First-principles data

When the (100) facet of KH<sub>2</sub>MnPO<sub>5</sub> (Pmn2<sub>1</sub>) (d<sub>slab</sub> = 5.7 Å) is calculated with LDA+U (remark: not the ground state; doubtful: it includes the strain energy of another functional's geometry), the surface energy σ is 0.7 J m⁻².
We ran DFT-LDA on a (110) slab of CuLa<sub>3</sub>O<sub>6</sub> (~10 Å thick, indexed on the ordered crystal's axes) and found that its CBM depth below vacuum is 4.8 eV.
When Ta substituting for As (6-fold site) in alpha-As2Te3 (C2/m) (1 in 12) is calculated with r2SCAN meta-GGA (remark: doubtful: the moment doesn't fit the electron count, so bands are partly filled on this k-mesh), the total spin moment m<sub>s</sub> of the cell is 1.25 μ_B and the largest local spin magnetic moment μ<sub>spin</sub> is 0.691 μ_B.
We ran optB86b-vdW on the (110) facet of GaNiRuMg (F-43m) (d<sub>slab</sub> = 6.3 Å) (remark: doubtful: it includes the strain energy of another functional's geometry) and found that its surface energy σ is 1.8 J m⁻².
When CaSr<sub>8</sub> (I4/mmm) is calculated with DFT (PBEsol) (remark: without LO-TO splitting), the top zone-centre optical mode is 115 1/cm.
We ran DFT (PBEsol) on the neutral point defect V<sub>Si</sub> (site 4 of 7) in GeSi<sub>7</sub>C<sub>7</sub>Sn (Cm) (48 atoms per supercell) and found that its DOS near E<sub>F</sub> (about ±0.4 eV) is 0.104 states/eV per atom.
We ran AM05 on Sr2Pt3AuSi4 (P-4m2) and found that its DOS near E<sub>F</sub> (about ±0.4 eV) is 0.430 states/eV per atom.
When InSrBa<sub>2</sub> (I-4) is calculated with HSE06 hybrid DFT, the calculated band-gap energy is 0.0 eV.
We ran HISS on the (110) surface of HfNi8 (I4/mmm) (10.7 Å film) and found that its DOS near E<sub>F</sub> (about ±0.2 eV) is 0.167 states/eV per atom, its near-E<sub>F</sub> spin polarization is 10.41 % and its largest local spin magnetic moment μ<sub>spin</sub> is 0.889 μ_B.
We ran SevenNet-0 (machine-learned potential) on Cs6K4CuAgSb4 (P2/m) and found that its cell volume per atom is 43 Å3/atom.
We ran DFT (PBEsol) on CoAl5 (P-3m1) and found that its cell volume per atom is 15 Å3/atom.
When the (101) facet of Nb<sub>5</sub>Se<sub>4</sub> (I4/m) (d<sub>slab</sub> = 9.7 Å) is calculated with HSEsol, the work function is 3.8 eV.
We ran GAM on a neutral Ga vacancy in LiCd2GaS4 (I-42m) (32-atom cell, from the pure elements) and found that its E<sub>f</sub> is 6.2 eV.
We ran r2SCAN meta-GGA on the point defect Cs<sub>Ba</sub> (next to 12 Ag and 6 Au) in Ag<sub>5</sub>Au<sub>5</sub>Ba<sub>2</sub> (Pmmm) (25% Cs doping) and found that its unit-cell parameter a is 4.542 angstrom, its b lattice parameter is 5.815 angstrom, its unit cell dimension c is 10.30 angstrom, its mean distance between the dopant and its 18 nearest neighbours is 3.640 angstrom and its relative change in mean atomic volume is 1.090 %.
We ran HSE06 hybrid DFT on the point defect Al<sub>Co</sub> in L12 Co<sub>3</sub>V (1 in every 24 substituted) and found that its DOS near E<sub>F</sub> (about ±0.4 eV) is 0.335 states/eV per atom.
We ran r2SCAN meta-GGA on a two-dimensional (2D) nanosheet of GeO and found that its ionization potential is 6.1 eV.
When Ru<sub>5</sub>Zr<sub>4</sub>Y (P4/mmm) is calculated with r2SCAN meta-GGA, the DOS near E<sub>F</sub> (about ±0.4 eV) is 0.283 states/eV per atom.
When Rh2Co8Pt (C2/m) is calculated with HISS, the calculated band-gap energy is 0.0 eV.
When the (100) facet of SnV<sub>7</sub> (I4/mmm) (d<sub>slab</sub> = 4.3 Å) is calculated with r2SCAN+SOC, the calculated band-gap energy is 0.0 eV.
When the (100) surface of YRhPO (P4/nmm) (3.9 Å film) is calculated with MACE-MPA-0 (machine-learned potential), the surface energy σ is 1.0 J m⁻².
When the (110) facet of CuAgYLa (F-43m) (d<sub>slab</sub> = 10.2 Å) is calculated with r2SCAN+SOC, the work function is 3.0 eV.
When the neutral point defect V<sub>Sb</sub> (next to 2 Al, 2 Ga and 4 Sb) in AlGa<sub>3</sub>N<sub>2</sub>Sb<sub>2</sub> (P1) (32 atoms per supercell) is calculated with HSE06 hybrid DFT, the DOS near E<sub>F</sub> (about ±0.4 eV) is 0.138 states/eV per atom.
We ran r2SCAN meta-GGA on the (001) facet of monoclinic wolframite-type WCuO<sub>4</sub> (d<sub>slab</sub> = 10.0 Å) (remark: not the ground state) and found that its CBM depth below vacuum is 6.8 eV.
When YScPt (P-62m) is calculated with PET-OMAD-S (machine-learned potential), the cell volume per atom is 22 Å3/atom.